DFT results

compound & symmetry & system & theory & remark & result \\
\hline
hexagonal InN & - & +1.5% uniaxial deformation along [1$\bar{1}$00] & PET-OMat-S (machine-learned potential) & - & E$_{strain}$ 1.673 meV/atom; uniaxial tensile stress (negative in compression) 2.230 GPa \\
orthorhombic Pb$_3$F$_5$Br & Cmc2$_1$, no. 36 & 4.5 GPa & BLYP & - & directional harmonic mean hole mass ⟨1/m$_h$*⟩⁻¹ 3.923 m_e \\
hexagonal NbReS$_2$Se$_2$ & P$\bar{6}$m2, no. 187 & +2% uniaxial deformation along [1$\bar{1}$00] & SCAN & - & DOS near E$_F$ (about ±0.2 eV) 0.645 states/eV per atom \\
tetragonal CoPd$_2$Fe & P4/mmm, no. 123 & - & r2SCAN meta-GGA & - & net spin moment 1.49 Bohr magnetons per atom \\
monoclinic Ta2ScLaO8 & Cm & +1.5% uniaxial deformation along [001] & SevenNet-0 (machine-learned potential) & - & E$_{strain}$ 1.200 meV/atom; uniaxial tensile stress (negative in compression) 1.828 GPa \\
cubic WNbCo$_4$ & F$\bar{4}$3m, no. 216 & - & LAK & - & calculated energy gap 0.00 eV \\
PbGeSi & P3m1 & - & RPBE & - & calculated energy gap 0.00 eV \\
Li2HgSn & F-43m & - & r2SCAN+D3(BJ) & doubtful: it includes the strain energy of another functional's geometry & ΔH$_f$ -0.38 eV atom⁻¹ \\
cubic LiAg$_2$Ge & Fm$\bar{3}$m, no. 225 & - & PW91 & - & DOS near E$_F$ (about ±0.2 eV) 0.253 states/eV per atom; average band velocity magnitude at E$_F$ 9.916 10⁵ m/s \\
trigonal In$_2$GaAlP$_4$ & P3m1, no. 156 & - & MACE-MPA-0 (machine-learned potential) & - & average volume per atom 23.7 Å3/atom \\
orthorhombic TlGaOSe & Pmm2, no. 25 & - & MACE-MPA-0 (machine-learned potential) & - & average volume per atom 23.2 Å3/atom \\
rhombohedral InCu$_3$O$_2$ & R$\bar{3}$m, no. 166 & - & MS2 & - & DOS near E$_F$ (about ±0.2 eV) 0.047 states/eV per atom \\
ZrTi6N7 & R-3m & at 5 GPa & GFN1-xTB (tight binding) & - & average volume per atom 9.0 Å3/atom \\
BiSbSe$_3$ & - & 2D sheet & DFT (PBE) & - & calculated energy gap 0.69 eV \\
trigonal SnSi$_5$ & P$\bar{3}$m1, no. 164 & - & GFN1-xTB (tight binding) & - & lowest ω$_{opt}$(Γ) (< 0 if imaginary) 33.59 cm^-1 \\
tetragonal Ba$_2$HfO$_4$ & I4/mmm, no. 139 & - & optB88-vdW & - & average volume per atom 16.9 Å3/atom \\